{"formula": "CF3COOH on amorphous Al2O3 with 7.2 OH/nm²", "case": "coverage 0.90 per nm², intact", "xc": "HSE06-D3//r2SCAN+rVV10", "remark": "not checked against measurements; one small patch, and a learned potential made the glass; the surface is metastable, as it has a lower form; at best metastable, as a reacted form is lower in r2SCAN+rVV10", "ΔE_ads (negative means binding) [eV]": -1.27}
{"formula": "bare AlN(10-10) surface", "case": "C atom (bonded to 2 C and N) of intact adsorbed aniline, coverage 1.08 per nm²", "xc": "PBEsol ΔSCF on r2SCAN+rVV10 geometries", "remark": "its lab check passed, but had no case like this; less sure, as electrons probably drifted into a level that the hole pulls down", "carbon 1s ionisation energy referred to the adsorbate-free surface's vacuum level after calibration against a single measured line [eV]": 291.53}
{"formula": "Rh vacancy hopping along the symmetric Σ3 (111)[1-10] tilt boundary in CsCl-structure RhAl", "xc": "RPBE", "remark": "not checked against measurements", "activation energy for migration along [1-10] [eV]": 1.78, "activation energy for migration along [11-2] [eV]": 1.78, "excess migration barrier over bulk for the easiest direction [eV]": -1.42, "migration barrier in the easiest direction minus the bulk's, plus the segregation energy [eV]": -1.57}
{"formula": "SiO2(101) surface in the α-cristobalite phase with a silanol number of 4.9 OH/nm² (single silanols)", "case": "etch step (*O)3SiCl + HF(g) + H2O(g) → (*O)2SiClF + *OH + H2O(g) (HF breaking the Si-O back bond, with H2O as the proton's relay), 1.63 nm² cell", "xc": "HSE06-D3(BJ)//r2SCAN+rVV10 with a CCSD(T) cluster correction", "remark": "r2SCAN+rVV10 missed its lab check on barriers; a higher saddle may lie on the way; a lower path may exist", "ΔE‡ relative to the adsorbed reactants [eV]": 1.74, "ΔE‡ measured from the separated reactants [eV]": 0.53, "backward barrier from the surface-bound products [eV]": 0.62}
{"formula": "yttrium aluminum garnet (Y3Al5O12)", "case": "substitutional N on the O site", "xc": "r2SCAN with HSE06 band edges", "remark": "the host's gap may be too narrow; this method missed its lab check", "(+/0) level relative to the valence band maximum [eV]": 1.67, "(+/0) level's depth below the conduction band minimum [eV]": 4.59, "(0/−) level relative to the valence band maximum [eV]": 2.85, "(0/−) level's depth below the conduction band minimum [eV]": 3.41}
{"formula": "polar orthorhombic (Pca21) Hf0.5Zr0.5O2 with Be on 3.12% of the cation sites and compensating vacancies on 1.56% of the O sites", "case": "(001) film at -2% biaxial strain, one quasi-random Zr16Hf15BeO63 cell, single domain, axis 1 the long one and 3 along the polarization as counted from fluorite", "xc": "DFT (r2SCAN)", "remark": "not checked against measurements; functionals disagree widely", "piezoelectric stress coefficient e33 [C/m²]": -0.70}
{"formula": "MoO2Br on the (110) surface of molybdenum precovered with 10.7 oxygen atoms per nm²", "case": "1.12 nm² cell", "xc": "rev-vdW-DF2", "remark": "this method missed its lab check on clean surfaces; the layer rearranges into a higher form than its reference, and a lower one may exist; the layer has a lower arrangement that the search missed", "binding energy to the surface (negative if bound) [eV]": -3.95}
{"formula": "the reaction SiHCH3* → CH3* + SiH* on Si-terminated TaSi2(10-12)", "xc": "harmonic transition-state theory on rev-vdW-DF2", "remark": "this method missed its lab check on barriers; the surface itself rearranges", "log10 of the forward rate constant in s⁻¹ at 200 °C": -1.1, "log10 of the forward rate constant in s⁻¹ at 300 °C": 1.3, "log10 of the forward rate constant in s⁻¹ at 400 °C": 2.9}
{"formula": "the reaction cyclo[C(CH(CH3)2)CHCC(CH3)(O)CHCH]* → cyclo[C(CH(CH2)(CH3))CHCC(CH3)(O)CHCH]* + H* on Ru(10-15)", "xc": "optB88-vdW//rev-vdW-DF2", "remark": "the same calculation in rev-vdW-DF2 missed its lab check", "activation energy from the adsorbed reactant [eV]": 0.42}
{"formula": "gaseous CNMe", "case": "name: methyl isocyanide", "xc": "ωB97M-V//ωB97X-D3(BJ)", "vertical ionisation energy (VIE) [eV]": 11.51, "IE_ad [eV]": 11.43}
{"formula": "third transition state in the aqueous cleavage of the Si-N bond of SiF3-NHSiH3 (a cluster model of silicon nitride) by NH2OH (by its O)", "case": "3 further explicit waters, etchant at 1 mol/L, associative path; at this point: Si-O forms", "xc": "ωB97M-V/SMD//B3LYP-D4", "WBI(Si–N_leaving)": 0.72, "net atomic charge of the silicon centre from intrinsic atomic orbitals [e]": 1.92, "IAO partial charge of the leaving nitrogen atom [e]": -1.19, "WBI of the forming Si–O bond": 0.16}
{"formula": "gaseous Ru(CO)(PF3)⁻", "case": "anion of: carbonyl(trifluorophosphine)ruthenium", "xc": "ωB97M-V//ωB97X-D3(BJ)", "multiplicity of the electronic ground state": 2}
{"formula": "HfCl4 adsorbed on the clean C54 TiSi2(001) surface", "case": "coverage 0.64 per nm², intact", "xc": "optB88-vdW", "remark": "partly dissociated, with a bond stretched by over 18%; the thin slab distorts; the surface is metastable, as it has a lower form", "shortest adsorbate–surface Hf–Si distance [angstrom]": 2.63}
{"formula": "gaseous Ti(N(CH3)2)3Cp", "xc": "PBE0-D3(BJ)", "μ [D]": 0.32, "HOMO level [eV]": -5.57, "calculated HOMO/LUMO gap, ΔE(H-L) [eV]": 4.80, "ZPVE [kJ mol⁻¹]": 867.4, "S⦵ at 298 K [J/(mol K)]": 587}
{"formula": "amorphous oxide with a metal composition of In:Ga:Zn = 2:3:1", "case": "O atom (of a hydroxyl; neighbours Ga at 1.85 Å (which has 4 O), In at 2.21 Å (6 O); H at 1.000 Å; 1.0 Å from the defect) at interstitial H (charge +1; as a hydroxyl; nearest metals Ga at 2.4 Å, In at 2.6 Å, In at 2.9 Å, Zn at 3.0 Å and Ga at 3.1 Å)", "xc": "DFT (r2SCAN)", "remark": "not checked against measurements; a learned potential made the glass; includes a lasting rearrangement of the glass; without the cell's charged background, about 0.2 eV higher per unit of positive charge; with the core hole its sign may differ", "initial-state oxygen 1s core-electron binding energy minus its mean value in the film without defects [eV]": 0.36, "defect-induced initial-state shift in the O 1s binding energy of the same atom [eV]": 1.46}
{"formula": "dissociation of adsorbed SiHI3 into adsorbed SiI3 and an adsorbed H atom on Ni-terminated δ-Ni2Si(100) (axes b < a < c)", "xc": "RPBE//rev-vdW-DF2", "remark": "not checked against measurements", "reaction energy with each species adsorbed separately [eV]": -0.62}
{"formula": "amorphous SiCN:H with a hydrogen content of 39 at.% (simulation cell Si36N22C28H54)", "case": "reaction Si-H + H2 → Si-H + H2 of one molecule with one Si-H bond, at one 1.5 Å bond picked as typical, with the attacked Si bonded to 1 H, 1 N and 2 C, and the leaving H to 1 Si", "xc": "rev-vdW-DF2 on r2SCAN+rVV10 geometries", "remark": "the same calculation in r2SCAN+rVV10 missed its lab check on reaction energies; the glass is a bond-switching model; an exchange, so it measures only a rearrangement of the glass", "ΔEr (free gas + empty glass → reacted glass + free gaseous byproduct, < 0 if favorable) [eV]": 0.00}
{"formula": "clean Cu(111) surface after uptake of 6.1 H atoms/nm²", "case": "reaction 1/2 H2(g) → H(surface), 0.66 nm² cell", "xc": "RPBE//r2SCAN+rVV10", "remark": "r2SCAN+rVV10 missed its lab check", "coverage-averaged reaction energy, 0 → this coverage [eV]": -0.08, "mean reaction energy between 4.6 nm⁻² and this coverage [eV]": -0.09}
{"formula": "CH2CHCH* → CHCHCH* + H* on Co/Si-terminated CoSi2(110)", "xc": "optB88-vdW//rev-vdW-DF2", "remark": "not checked against measurements", "reaction energy with each species adsorbed separately [eV]": -0.32}
{"formula": "gaseous SnCl2(OH)2", "case": "name: dichlorodihydroxotin", "xc": "r2SCAN-D4//ωB97X-D3(BJ)", "remark": "not checked against measurements", "vertical ionisation energy (VIE) [eV]": 10.99, "IE_ad [eV]": 10.53, "electron affinity (vertical) [eV]": 0.74, "electron affinity (adiabatic) [eV]": 2.13, "vertical detachment energy of the anion [eV]": 3.44}
{"formula": "CF3COOH on the Co(0001) surface covered by one monolayer of H occupying fcc threefold hollows", "case": "coverage 1.19 per nm², intact", "xc": "r2SCAN+rVV10", "remark": "at best metastable, as a reacted form is lower in r2SCAN+rVV10", "Bader charge on the adsorbate (net, positive for electron loss) [e]": -0.04, "adsorbate-induced work function change [eV]": 0.13, "absolute net spin population of the adsorbate from Hirshfeld analysis [μB]": 0.00}
{"formula": "Al3Sc", "sg": "Pm-3m, cubic", "case": "freestanding 1.89-nm-thick (111)-oriented thin film, 8 atomic layers, with 3.5 F atoms/nm² adsorbed in an ordered layer on the top face, 300 K, current along [10-1]", "xc": "DFT (r2SCAN)", "remark": "not checked against measurements", "ballistic conductance per unit width at E − EF = -0.2 eV [G₀/nm]": 9.26, "ballistic conductance per unit width at E − EF = -0.1 eV [G₀/nm]": 8.30, "ballistic conductance per unit width at E − EF = +0.1 eV [G₀/nm]": 8.39, "ballistic conductance per unit width at E − EF = +0.2 eV [G₀/nm]": 8.53}
{"formula": "amorphous TiO2 with 4.1 OH/nm²", "case": "reaction O-H* + HfCl4 → O-HfCl3* + HCl at a full inhibitor layer of acetylacetone (enol) (bound by Hacac + OH* → C5H7O2* + H2O; 2.0 per nm²), 1.46 nm² cell, gas at 10 Pa", "xc": "transition-state theory on r2SCAN+rVV10", "remark": "not checked against measurements; one patch of a glass that a learned potential made; with estimated vibrations", "Arrhenius activation energy for reaction from the adsorbed state (250 °C) [eV]": 0.77, "log10(A / s⁻¹) for the reaction from the adsorbed state at 250 °C": 13.1, "log10 of the rate constant from the adsorbed state in s⁻¹ at 250 °C": 5.7, "log10 of the rate constant of the reverse reaction in s⁻¹ at 250 °C": 9.1, "Arrhenius activation energy of the gaseous product's desorption step, 250 °C [eV]": 0.42, "log10 of the prefactor of desorption of the gaseous product in s⁻¹ at 250 °C": 15.8}
{"formula": "amorphous In-Ga-Zn oxide (In:Ga:Zn = 2:1:1)", "case": "O atom (bonded to 3 In; 3.22 Å from the defect) at interstitial H (charge +1; as a hydroxyl; nearest metals Zn at 2.5 Å, In at 2.7 Å, In at 2.8 Å, In at 3.2 Å and In at 3.2 Å)", "xc": "DFT (r2SCAN)", "remark": "not checked against measurements; a learned potential made the glass; without the cell's charged background, about 0.2 eV higher per unit of positive charge; with the core hole its sign may differ", "initial-state oxygen 1s core-electron binding energy minus its mean value in the film without defects [eV]": 0.09, "defect-induced initial-state shift in the O 1s binding energy of the same atom [eV]": 0.06}